[r²SCAN] AlN, V_N-C_N, lowest-energy state along the hop path (remark: a rival form or path lies close; not checked against measurements): lowest eigenvalue of the elastic dipole tensor in charge state +2, with the Fermi level at the VBM (positive for lattice expansion) = 10.7 eV, elastic dipole P_mid (intermediate eigenvalue, positive for outward expansion of the crystal), charge +2, E_F = VBM = 11.1 eV, largest eigenvalue of the defect force-dipole tensor at charge +2, with the Fermi level at the valence band edge (positive when the defect expands the lattice) = 22.8 eV
[DD-r2SCAN] HfZrO4 (space group No. 7), C_O-Al_Zr, ordered alloy, lowest-energy configuration for each charge state (remark: the pair may not be bound; not checked against measurements): lowest eigenvalue of the elastic dipole tensor in charge state -3, with the Fermi level at the VBM (positive for lattice expansion) = 1.0 eV, elastic dipole P_mid (intermediate eigenvalue, positive for outward expansion of the crystal), charge -3, E_F = VBM = 10.6 eV, largest eigenvalue of the defect force-dipole tensor at charge -3, with the Fermi level at the valence band edge (positive when the defect expands the lattice) = 21.1 eV